AlH/CoAl(110) with mixed Al/Co termination
functional: rev-vdW-DF2
shortest Al-Co distance (adsorbate Al, surface Co): 2.37 Å
shortest Al-Al bond length at the adsorbate/surface interface: 2.77 Å
Al–H bond length in the adsorbate: 1.59 Å